DFT results

r2SCAN gives monoclinic Co4Al5Si [C2/m, monoclinic] a magnetization M of 0.0 μB per atom.

r²SCAN+rVV10 predicts that NaLi11Cu6Sn6 [P3m1] has a magnetization M of 0.0 μB per atom.

PBEsol predicts that orthorhombic Cu2AlTe3 [Cmc21, orthorhombic] has a magnetization M of 0.0 μB per atom.

r2SCAN predicts that BaZr5P6 [P-3m1] has a magnetization M of 0.0 μB per atom.

r2SCAN gives monoclinic Mg4In34CrSnN40 [Pm, monoclinic] a magnetization M of 0.0 μB per atom.

HSE06 predicts that monoclinic Ti8Sn15TeO48 [Cm, monoclinic] has a magnetization M of 0.0 μB per atom.

r2SCAN predicts that AgZrS2 [R-3m] has a magnetization M of 0.0 μB per atom.

r2SCAN predicts that tetragonal TaWC [P4/nmm, tetragonal] has a magnetization M of 0.0 μB per atom.

r2SCAN predicts that cubic Ni8H7 [Fm-3m, cubic] has a magnetization M of 0.0 μB per atom.

r2SCAN gives orthorhombic GaIr2O6 [Cmmm, orthorhombic] a magnetization M of 0.0 μB per atom.

r2SCAN gives rhombohedral FeIn31O48 [R-3, rhombohedral] (remark: the magnetic order is undecided) a magnetization M of 0.1 μB per atom.

r2SCAN predicts that monoclinic Ag4Hg4V3O12(AsO4) [C2, monoclinic] has a magnetization M of 0.0 μB per atom.

r2SCAN predicts that orthorhombic CsTaO3 (caesium tantalate) [Pbcm, orthorhombic] has a magnetization M of 0.0 μB per atom.

r²SCANh predicts that V5O9 [P-1] (remark: the magnetic order is undecided) has a magnetization M of 0.0 μB per atom.

r²SCAN+rVV10 predicts that In4SbTe3 [I4/mmm] has a magnetization M of 0.0 μB per atom.

r²SCAN+rVV10 gives monoclinic (NS2)(AsF6) (dithionitronium hexafluoroarsenate) [C2/m, monoclinic] a magnetization M of 0.0 μB per atom.

r²SCAN+rVV10 predicts that paraelectric antimony sulfide iodide has a magnetization M of 0.0 μB per atom.

HSE06 predicts that tetragonal TlAuS2 [P4/mbm, tetragonal] has a magnetization M of 0.0 μB per atom.

r²SCAN+rVV10 gives K4Na4Tl3InAl4F24 [P-42m] a magnetization M of 0.0 μB per atom.

r2SCAN predicts that cubic ReN (rhenium mononitride) [Pm-3m, cubic] has a magnetization M of 0.0 μB per atom.

r²SCAN+U gives orthorhombic ZnW2O6 [Pmn21, orthorhombic] a magnetization M of 0.0 μB per atom.

r2SCAN gives monoclinic Ti2TaPtC2Bi [P2/m, monoclinic] a magnetization M of 0.0 μB per atom.

r²SCAN+rVV10 predicts that orthorhombic Bi2SiS4 [Ccce, orthorhombic] has a magnetization M of 0.0 μB per atom.

r²SCAN+rVV10 predicts that NaW3S7 [P1] has a magnetization M of 0.0 μB per atom.

r²SCAN+D3 predicts that orthorhombic Sr6C [Pnma, orthorhombic] (remark: the magnetic order is undecided) has a magnetization M of 0.0 μB per atom.

r²SCAN+rVV10 predicts that Pb3Ti2O7 [Pmm2] has a magnetization M of 0.0 μB per atom.

r2SCAN gives Ti15VSi8 [P-3m1] a magnetization M of 0.0 μB per atom.

r²SCAN+rVV10 gives monoclinic LiMg7Hg7MoSe8S8 [Pm, monoclinic] a magnetization M of 0.0 μB per atom.

r2SCAN gives hexagonal Ni8AuSn4Te8 [P63/mmc, hexagonal] a magnetization M of 0.0 μB per atom.

r2SCAN predicts that tetragonal CuAgAu2 [P4/mmm, tetragonal] has a magnetization M of 0.0 μB per atom.

r2SCAN gives Nb2WC3 [P-62m] (remark: the magnetic order is undecided) a magnetization M of 0.1 μB per atom.

HSEsol predicts that rhombohedral AuIn26As26I [R3m, rhombohedral] has a magnetization M of 0.0 μB per atom.